First-principles data

According to PBE0-D3(BJ)//ωB97X-D3(BJ), the gas-phase dissociative electron attachment e⁻ + MoEtCl3 → MoCl3⁻ + C2H5 (remark: not checked against measurements) has a thermochemical reaction threshold ΔE(0 K) of -0.23 eV.
At the r²SCAN-D4//ωB97X-D3(BJ) level, the gas-phase ion-pair formation e⁻ + AlPhCl → AlPh⁺ + Cl⁻ + e⁻ (remark: not checked against measurements) shows a thermochemical reaction threshold ΔE(0 K) of 7.69 eV.
At the PBEsol ΔSCF on r²SCAN+rVV10 geometries level, a Ru atom (in C10H9Ru; bonded to 10 C) of the adsorbed product of the step RuCp2 → C10H9Ru* + H* (RuCp2 dissociates at a C-H bond of a ring) on O-covered Ir(111) (0.25 ML, fcc sites, 2×2) (coverage = 0.98/nm2) (remark: its lab check passed, but had no case like this; its calibration, in a metal, may not carry over; the product may have lower forms; less sure for a transition metal in a compound) shows an EB(Ru 3d5/2) (EF = 0, calibrated to one experimental line) of 279.86 eV.
At the HSE06 level, an O dangling bond (backed by one Si) with F in place of the O near the interface of SiO2 on the polar faces of 4H-SiC (3.3 Å into the amorphous SiO2 from interface 1, the Si face, (0001), of 4H-SiC against SiO2) (remark: one site in one model; not checked against measurements) shows a passivation reaction energy (negative if exothermic) exchanging atoms with F2 molecules and O2 molecules (Fermi level at mid-gap of 4H-SiC) of -3.44 eV.
At the transition-state theory on optB88-vdW//r²SCAN+rVV10 level, (2,4-dimethylpentadienyl)(ethylcyclopentadienyl)ruthenium adsorbed on a full inhibitor layer of butylphosphonic acid (bound by BuPO3H2 + OH* → PC4H10O3* + H2O; 3.4 per nm²), less one molecule per cell, on a-SiO2 (4.1 OH/nm²) (slab cell with a surface area of 1.45 nm²) (remark: not checked against measurements; one patch of a glass that a learned potential made; the slab has a lower form; with estimated vibrations) shows an activation energy for molecular desorption from the Arrhenius equation at 250 °C of 1.20 eV, a log10 of the first-order rate constant for molecular desorption in s⁻¹ at 150 °C of 4.6, a log10 of the first-order rate constant for molecular desorption in s⁻¹ at 250 °C of 7.3 and a log10 of the first-order rate constant for molecular desorption in s⁻¹ at 350 °C of 9.2.
According to PBEsol (partly with r²SCAN force constants) + T-matrix, cerium on a lattice site (CeC) in diamond (C) (charge state q = 0) (remark: not checked against measurements; from a small supercell, whose images affect the defect strongly) has a phonon-scattering resonance frequency f_res of 3.6 THz.
According to PBEsol (partly with r²SCAN force constants) + T-matrix and Boltzmann transport, Fe on Ga's site in ZnInGaO4 (space group R3m) (ordered model, neutral, 5 unpaired electrons, 1e20 defects/cm³, 300 K, relaxation-time approximation) (remark: the same calculation in r2SCAN missed its lab check; leaves out scattering by the defect's spin or reorientation; the real, disordered material conducts heat much less well) has a 50% accumulation frequency of the lattice thermal conductivity of 1.7 THz and a phonon mean free path Λ corresponding to a normalized cumulative thermal conductivity of 50% of 170 nm.
At the r²SCAN+rVV10 level, an isolated slab with 5 metal-atom layers built from bulk ferroelectric Pca21 HfO2 in the (111) orientation (bulk P along [001], NH-substituted surfaces (2 O replaced per 45 Å² on each)) (remark: not checked against measurements) shows a ⟨d(M–NH2)⟩ for μ_2-NH2 on the P− face of 2.29 Å, a ⟨q_Bader⟩ for NH2 coordinated by 2 cations on the negative polar face of -0.62 e, an average bond length of 2-fold coordinated O at the negative polar surface of 1.99 Å, a mean Bader charge qB of oxygen with 2 cation neighbours at the negatively polarised face of -1.27 e, an average bond length of 3-fold coordinated O at the negative polar surface of 2.14 Å and a mean Bader charge qB of oxygen with 3 cation neighbours at the negatively polarised face of -1.34 e.